| compound | space group | functional | result |
|---|---|---|---|
| tetragonal BeUN2 | P4/mmm | r2SCAN | formation enthalpy -1.19 eV per atom |
| Ca2NiUO6 | R3 | r2SCAN+U | crystallographic density D_x 6.05 g/cm^3; formation energy ΔE_cp relative to the most competing phases 83 meV atom⁻¹ |
| tetragonal LaIrGe3 | I4mm | r2SCAN | elastic shear modulus 55.1 GPa; Young's modulus E 142 GPa |
| monoclinic CrSbTe | P21/c | r2SCAN+rVV10 | crystallographic density D_x 6.68 g/cm^3; cohesive energy per atom 3.26 eV per atom; density of states at the Fermi level 0.067 per eV per atom |
| rhombohedral CsLaTe2 | R-3m | HSE06 | calculated direct gap E_g^dir 2.73 eV |
| orthorhombic Li2CdGeSe4 | Pmn21 | r2SCAN | formation enthalpy -0.89 eV per atom |
| orthorhombic Al3PSe3 | Pmn21 | r2SCAN | net magnetic moment μ 0.00 Bohr magnetons per atom |
| tetragonal Fe7CoN | I-4m2 | r2SCAN | site magnetic moment (max.) 3.00 Bohr magnetons; J_s 2.38 T; abs((N_↑ − N_↓)/(N_↑ + N_↓)) at E_F 29 %; min(E_non-FM) − E_FM 162 meV per magnetic atom |